ordered Hf₀.₅Zr₀.₅O₂ in Pc, No. 7, nearest-neighbor Y_Hf–F_O pair, polar orthorhombic phase, Hf and Zr in alternate (001) planes, charge -1, spin 1/2, on the O site with 1 Hf and 2 Zr at a mean 2.11 Å, about C1 symmetry, nucleus: Zr with 7 O at 2.07 to 2.21 Å, 3.31 Å from the atom with the most spin; DD-PBE0 on HSE06 geometries (remark: not checked against measurements; this charge is never the stable one); e²qQ/h (⁹¹Zr) 12.5 MHz
monoclinic zirconia, nearest-neighbor V_O–Ge_Zr pair, charge -1, spin 1/2, on the O site with 3 Zr at a mean 2.09 Å, about C1 symmetry, nucleus: Zr with 6 O at 2.04 to 2.28 Å, 2.89 Å from the atom with the most spin; HSE (remark: the sign means little, as η is near 1); e²qQ/h (⁹¹Zr) 40.1 MHz; asymmetry parameter η 0.95